First-principles data

* Cd1 Cu1 Ga1 S3 [Cm], Cu on the Ga site: r2SCAN with HSE06 band edges (remark: further charges may be stable) zero phonon line (electron capture at charge 0) 1.01 eV, relaxation energy (electron capture at charge 0) 0.07 eV, emission peak if radiative (electron capture at charge 0) 0.94 eV, emission width at 300 K (electron capture at charge 0) 0.14 eV
* Ga1 P1, He<sub>i</sub> migration, charge state 0: DFT (r2SCAN) migration barrier (in all three dimensions) 0.78 eV
* clinopyroxene ZnSiO<sub>3</sub>, missing Zn atom, site 4e at 0 0.77 0.25: r2SCAN with HSE06 band edges zero phonon line (electron capture at charge -1) 3.25 eV, relaxation energy (electron capture at charge -1) 1.40 eV, mean phonon energy (electron capture at charge -1) 78 meV, lower bound on the Huang Rhys factor (electron capture at charge -1) 17.9, classical barrier to nonradiative capture (electron capture at charge -1) 0.61 eV, emission peak if radiative (electron capture at charge -1) 1.85 eV
* SnBrCl [Pnma], (100) surface, ending in Cl over Sn: r2SCAN+rVV10 tensile surface stress averaged over directions 0.0 N/m